First-principles data

[full matrix elements in PBEsol, on HSE06's bands] tetragonal VBO4 (I-4), carriers: holes: full-matrix-element hole mobility = 6 cm²/Vs
[full matrix elements in PBEsol, on HSE06's bands] chalcopyrite BeSiN2, carriers: holes: full-matrix-element hole mobility = 76 cm²/Vs
[full matrix elements in PBEsol, on HSE06's bands] AgCu2TaTe4 (P-42m), carriers: holes: full-matrix-element hole mobility = 480 cm²/Vs